First-principles data

We ran GGA-PBEsol on the band of the bend of OH bonded to Si (mixed with the Si-O stretch of OH bonded to Si; motion of the slab's own bonds; the 3rd highest in wavenumber of 3 such; 2 modes per cell) at the reacting site before the step O-H* + SiMe3(NC4H8) → O-SiMe2(NC4H8)* + CH4 on amorphous SiO₂ surface carrying 4.1 × 10¹⁴ OH/cm² (1.5 nm² per periodic cell) (remark: not checked against measurements; one small patch, and a learned potential made the glass) and found that its infrared band strength per cell for out-of-plane polarisation is 85 km/mol.